Calculated properties

| Crystal | Space group | Method | Electronic DOS in a window of about ±0.4 eV centered on the Fermi energy [states/eV per atom] |
|---|---|---|---|
| cubic BaAgSi | P213 | HSEsol | 0.428 |